Simulation summary

NiAgCu6 (Pmm2)
functional: HSE06 hybrid DFT
calculated VBM–CBM gap: 0.00 eV

Y5P4Sb (R-3m), -1.5% biaxial strain in the (10-10) plane
functional: r2SCAN meta-GGA
calculated VBM–CBM gap: 0.00 eV

SiTe (Cmc21), -0.75% uniaxial strain along [001]
functional: TASK
calculated VBM–CBM gap: 1.25 eV
measured: unstrained SiTe (amorphous): optical gap 1.24 eV (mobility edge to mobility edge transition, pump-probe reflectivity)

TiTaNiGa5 (P4/mmm), on the lattice of TiTaNiAl5
functional: vdW-DF
calculated VBM–CBM gap: 0.00 eV

RbCdCl2Br (P4/mmm), +1% uniaxial strain along [001]
functional: DFT-LDA
calculated VBM–CBM gap: 1.04 eV

Ca2YFe3O8 (P4/mmm)
functional: r2SCAN meta-GGA
calculated VBM–CBM gap: 0.00 eV

Ca3Mg6Sb2PAs3 (P31m)
functional: sX-LDA
calculated VBM–CBM gap: 1.42 eV

CF4 (Cmc21), at 2 GPa
functional: r2SCANh
calculated VBM–CBM gap: 11.80 eV

Nb2Al (I4/mmm)
functional: DFT-LDA
calculated VBM–CBM gap: 0.00 eV
measured: Nb2Al (phase not stated): band gap 0 eV (metallic, no gap)

C6H12N4O8Si (P-1)
functional: TPSSh
calculated VBM–CBM gap: 4.43 eV

Sr2TiPt4Ga3 (P-4m2)
functional: PBEsol+SOC
calculated VBM–CBM gap: 0.00 eV

Ti2GaN (P63/mmc), +0.8% uniaxial strain along [1-100]
functional: AM05
calculated VBM–CBM gap: 0.00 eV

Cs2PdF3Br (Amm2)
functional: HSE12s
calculated VBM–CBM gap: 3.78 eV

CaYCu2Sn2 (P-3m1)
functional: HSE06 hybrid DFT
calculated VBM–CBM gap: 0.00 eV

C10H12O8 (P-1), at 4.5 GPa
functional: HSE06+D3(BJ)
calculated VBM–CBM gap: 4.51 eV

Fe3Co2Ni (C2/m), at 9 GPa
functional: r2SCAN meta-GGA
calculated VBM–CBM gap: 0.00 eV